Computed values

* O6Pb2SnTi [P4mm]: mBJ mean electron mass 0.52 m_e
* GeN4Pb2Zr [Cm], (100) biaxial strain, ε = -3%: GGA-PBEsol mean electron mass 0.44 m_e
* Cu2InO4Sc [C2/m], uniaxial strain ε = -1.5% along [001]: r²SCAN mean electron mass 0.53 m_e
* lithium niobite (LiNbO2), at 4.5 GPa: DFT-LDA mean electron mass 1.57 m_e
* Al4TeSe2S [P3m1], on the lattice of Ga4TeSe2S: r²SCAN mean electron mass 0.62 m_e
* Al2O6SrTi [P4/mmm]: rSCAN mean electron mass 0.98 m_e
* Ca2PF [P-3m1]: r²SCAN mean electron mass 0.28 m_e
* Al3Ga2N5 [R-3m]: GGA-PBE mean electron mass 0.35 m_e
* BiSb3Te6, two-dimensional crystal, isotropic in-plane strain of +1%: GGA-PBEsol mean electron mass 0.09 m_e
* Bi2Te2Se, sheet: DFT-LDA mean electron mass 0.08 m_e
* SSeW, two-dimensional crystal, uniaxial ε = +4% along the shortest lattice translation: r²SCAN mean electron mass 0.29 m_e
* HfSn3O8 [Pmmm], at 1.5 GPa: GGA-PBE mean electron mass 0.20 m_e
* BiLiO3 [R-3]: r²SCAN mean electron mass 0.39 m_e
* HfGe2SiO8 [Pm], on the lattice of HfSn2SiO8: GGA-PBEsol mean electron mass 0.23 m_e
* Rb4Pd3Ni3S8 [C2], +2% biaxial strain in the (001) plane: GGA-PBE (remark: doubtful) mean electron mass 1.08 m_e
* Bi2OSCl2 [P-4m2]: PBE+D3(BJ) mean electron mass 0.28 m_e
* LaYAl2O6 [P4/mmm]: GGA-PBEsol mean electron mass 0.49 m_e
* Rb4HfPtBr12 [P-3m1]: GGA-PBE mean electron mass 1.05 m_e
* Ba2O6PbZr [P4/mmm]: GGA-PBE mean electron mass 0.29 m_e
* BeHgTe4Zn2 [C2]: GGA-PBE mean electron mass 0.08 m_e
* Si3GeO8 [C2/m]: vdW-DF2 mean electron mass 0.42 m_e
* GaInO6Sc2 [R-3], R-3 configuration, 100% heteroatomic pairs: GGA-PBEsol mean electron mass 0.48 m_e
* Al2TeSe [P3m1]: DFT-LDA mean electron mass 0.44 m_e
* AlAsInP [Pmm2], uniaxial strain ε = +2% along [100]: MS2 mean electron mass 0.30 m_e
* Br3Ge2I3Rb2 [Cm], fixed Cs2Ge2Br3I3 cell: LAK mean electron mass 0.09 m_e
* KLaTiO4 [P4/nmm], +1.6% biaxial strain in the (001) plane: GGA-PBEsol mean electron mass 0.80 m_e
* Mg2Se3Sn [Immm], fixed Mg2SnS3 cell: GGA-PBEsol (remark: doubtful: the gap is so narrow that the bands may be inverted) mean electron mass 0.32 m_e
* alpha-Si3N4 [P31c], -1% biaxial strain in the (0001) plane: GGA-PBE mean electron mass 0.71 m_e; vs measured: Si3N4 (amorphous): electron mass 0.5 m_e (film, approximate value)
* AlCuLa4O8 [C2/m]: GGA-PBEsol (remark: doubtful: the gap is so narrow that the bands may be inverted) mean electron mass 1.44 m_e
* O6Pb2SnZr [Amm2], (001)-plane biaxial strain: +2%, cell clamped out of plane: GGA-PBEsol mean electron mass 0.35 m_e
* O8Si3Zr [Fmm2], (100)-plane biaxial strain: +3%, cell clamped out of plane: r²SCAN mean electron mass 0.85 m_e
* Pt4SeS7, sheet, +2% biaxial strain in its plane: GLLB-SC mean electron mass 0.56 m_e